Q: What does r²SCAN+rVV10 give for the (102) facet of silver zinc gallium selenide (AgZn2GaSe4) (#121)?
A: The surface energy γ is 0.52 J/m2.

Task: estimate the DFT-r2SCAN result for Bi6TaO12 (R-3).
Answer: heat of formation -1.58 eV per atom

Task: estimate the Meep, on r²SCAN result for Ba2AuCd5 intermetallic (#63).
Answer: wire-grid polarisation extinction ratio for 248 nm light 13.5 dB and wire grid polarizer transmission (248 nm) 38 %

Task: estimate the r²SCAN+U result for barium vanadium oxide (BaV3O8) (#11).
Answer: D_calc 4.29 g/cm³ and signed distance to the hull of all other phases (positive above) -16 meV/atom